At the r2SCAN, under hydrostatic pressure level, chalcopyrite magnesium germanium diphosphide shows a bulk modulus under hydrostatic pressure of 71 GPa.

At the r2SCAN, under hydrostatic pressure level, Ba3Hf2O7 in I4/mmm shows a bulk modulus under hydrostatic pressure of 134 GPa.